r²SCAN gives an O atom (of a hydroxyl; neighbours In at 2.19 Å (which has 6 O), In at 2.20 Å (5 O), In at 2.29 Å (5 O); H at 0.997 Å; 1.0 Å from the defect) at interstitial H (charge +1; as a hydroxyl; nearest metals In at 2.5 Å, In at 2.7 Å, In at 2.7 Å, Zn at 2.7 Å and Ga at 2.7 Å) in melt-quenched amorphous InGaZnO$_{4}$ (quench rate 3 K/ps) (remark: not checked against measurements; a learned potential made the glass; without the cell's charged background, about 0.2 eV higher per unit of positive charge; with the core hole its sign may differ) an initial-state O 1s core-level binding energy shift relative to the O average in the defect-free film of 1.03 eV and a ΔE$_{B}$(O 1s, initial state) with respect to the same site in the defect-free cell of 1.74 eV. r²SCAN gives an O atom (bonded to 1 In and 2 Ga; 2.70 Å from the defect) at an O vacancy holding one H (charge -1; as H on metal; the missing O was bonded to 2 In and 1 Zn; nearest metals Ga at 1.1 Å, Zn at 1.8 Å, Zn at 2.0 Å, In at 3.3 Å and Zn at 3.4 Å) in amorphous In-Ga-Zn oxide (In:Ga:Zn = 3:1:1) (remark: not checked against measurements; a learned potential made the glass; it may ionize in a larger cell; metals trap two of the electrons, and in HSE06 such forms are almost never as stable as charge +1; without the cell's charged background, about 0.2 eV higher per unit of positive charge; with the core hole its sign may differ) an initial-state O 1s core-level binding energy shift relative to the O average in the defect-free film of -0.10 eV and a ΔE$_{B}$(O 1s, initial state) with respect to the same site in the defect-free cell of -0.62 eV.